TiPdP, (001) film, about 11 Å thick (on the ordered crystal's own axes), with Hf for the outermost Ti
functional: r2SCAN
vacuum work function: 3.76 eV

tantalum titanium silicide (TaTiSi2), (11-20) slab, ~7 Å thick ({110} of the parent cubic lattice)
functional: vdW-DF-cx
vacuum work function: 4.65 eV